1. OH-terminated amorphous InGaZnO₄ (6.9 OH nm⁻²), band of the O-H stretch of hydrogen-bonded OH bonded to two Zn (one mode per cell) at the reacting site after the step O-SiH3* + H2O → O-SiH2(OH)* + H2 (earlier: SiH3(NiPr2) binds at O-H and loses NiPr2 as HNiPr2), 1.2 nm² surface cell: r²SCAN+rVV10 (remark: one small patch, and a learned potential made the glass; the product may have lower forms) mean bond length ⟨r⟩ of the stretching bonds 0.970 Å, Cartesian interatomic force constant along the bond 45.9 eV/Å², hydrogen-bonding distance r(H···O) 2.05 Å
2. adsorbate-free Mo(110), band of the antisymmetric C-H stretch of CH3 bonded to three Mo (the higher in wavenumber of 2 such; one mode per cell) at the reacting site before the step Me* + H* → CH4 (earlier: CH4 dissociates at a bond to H), 1.1 nm² surface cell: DFT (PBEsol) mean bond length ⟨r⟩ of the stretching bonds 1.128 Å
3. hydroxylated α-Al₂O₃(0001) with a bridging OH density of 15.3 nm⁻², band of the antisymmetric Hf-O stretch of O bonded to two Al and Hf (mixed with the skeletal bend at Al bonded to six O; one mode per cell) at the reacting site before the step O-H* + (O)2HfCl2* → (O)3HfCl* + HCl (earlier: HfCl4 binds at O-H and loses Cl as HCl, then the grafted group loses Cl as HCl to another O-H), 1.4 nm² surface cell: rev-vdW-DF2 mean bond length ⟨r⟩ of the stretching bonds 1.928 Å
4. adsorbate-free Ru(0001), band of the C-C stretch of CH bonded to two C and Co (the lower in wavenumber of 2 such; one mode per cell) at the reacting site after the step CoCp(CO)2 → Co(C5H5)(CO)* + CO*, 1.0 nm² surface cell: DFT (PBEsol) (remark: the product may have lower forms) mean bond length ⟨r⟩ of the stretching bonds 1.430 Å
5. SiO₂(101) (α-cristobalite, 4.9 single silanols/nm²), band of the symmetric N-C stretch of CH3 bonded to N (mixed with the torsion of OH bonded to Si; the lower in wavenumber of 2 such; one mode per cell) at the reacting site after the step O-SiMe3* + SiH(NMe2)3 → O-SiH(NMe2)2* + SiMe3(NMe2) (earlier: SiMe3(NMe2) binds at O-H and loses NMe2 as HNMe2), 1.6 nm² surface cell: r²SCAN+rVV10 (remark: the product may have lower forms) mean bond length ⟨r⟩ of the stretching bonds 1.466 Å, Cartesian interatomic force constant along the bond 19.3 eV/Å², assigned motion's contribution to the vibrational band 52 %
6. β-Si₃N₄(10-10) with NH₂ and NH coverages of 4.5 and 4.5 nm⁻², band of the symmetric N-C stretch of CH3 bonded to N (3 modes per cell) at the reacting site after the step N-H* + Hf(NMe2)4 → N-Hf(NMe2)3* + HNMe2, 1.3 nm² surface cell: r²SCAN+rVV10 (remark: the product may have lower forms) mean bond length ⟨r⟩ of the stretching bonds 1.446 Å, Cartesian interatomic force constant along the bond 20.3 eV/Å², assigned motion's contribution to the vibrational band 65 %
7. otherwise H-terminated Si₀.₇₅Ge₀.₂₅(001)-(2×1), band of the Si-Si stretch of SiH3 bonded to Si (mixed with the motion of the slab's own bonds; 2 modes per cell) at the reacting site after the step Si2H6(g) → SiH3* + SiH3* (at the two atoms of one dimer (bare Si and bare Si)), 2.4 nm² surface cell: DFT (PBEsol) (remark: the product may have lower forms) mean bond length ⟨r⟩ of the stretching bonds 2.338 Å
8. (-111) facet of monoclinic ZrO₂ hydroxylated to 4.5 bridging OH sites per nm², band of the Zr-O stretch of O bonded to Hf and Zr (mixed with the antisymmetric Zr-O stretch of O bonded to Hf and three Zr; one mode per cell) at the reacting site after the step O-HfCl3* + H2O → O-HfCl2(OH)* + HCl (earlier: HfCl4 binds at O-H and loses Cl as HCl), 1.3 nm² surface cell: r²SCAN+rVV10 (remark: the product may have lower forms) mean bond length ⟨r⟩ of the stretching bonds 1.994 Å, Cartesian interatomic force constant along the bond 12.1 eV/Å²
9. clean Si₀.₂₅Ge₀.₇₅(001)(2×1), band of the Si-P stretch of PH2 bonded to Si (mixed with the motion of the slab's own bonds; one mode per cell) at the reacting site after the step PH3(g) → PH2* + H* (at the two atoms of one dimer (bare Si and bare Si)), 2.5 nm² surface cell: rev-vdW-DF2 (remark: the product may have lower forms) mean bond length ⟨r⟩ of the stretching bonds 2.287 Å
10. otherwise H-passivated (110) surface of Si, band of the Si-H stretch of SiH bonded to Ge and two Si (one mode per cell) beside the reacting site before the step Si2H6(g) → Si2H5* + H* (at two bonded surface atoms (bare Si and bare Ge)), 1.3 nm² surface cell: rev-vdW-DF2 mean bond length ⟨r⟩ of the stretching bonds 1.511 Å
11. Ir(111), with a quarter layer of O in fcc hollows (2×2), band of the antisymmetric Pt-C stretch of CH bonded to two C and Pt (mixed with the skeletal bend at CH bonded to two C and Pt; one mode per cell) at the reacting site after the step Pt(MeCp)Me3 → C9H15Pt* + H* (Pt(MeCp)Me3 dissociates at a C-H bond of the ring's methyl), 1.0 nm² surface cell: rev-vdW-DF2 (remark: the product may have lower forms) mean bond length ⟨r⟩ of the stretching bonds 2.351 Å